DFT results

Q: What does r²SCAN give for a Zn atom (bonded to 5 O; to 4 O without the defect; 3.84 Å from the defect) at an O vacancy holding one H (charge +1; as H on metal; the missing O was bonded to 1 In, 1 Ga and 2 Zn; nearest metals Ga at 1.9 Å, In at 2.3 Å, Zn at 2.6 Å, Zn at 3.1 Å and In at 3.6 Å) in InGaZnO4 (amorphous) (remark: such values missed their lab check; a learned potential made the glass; includes a lasting rearrangement of the glass)?
A: The C_Q(⁶⁷Zn) is -21.6 MHz and the quadrupole asymmetry parameter η is 0.71.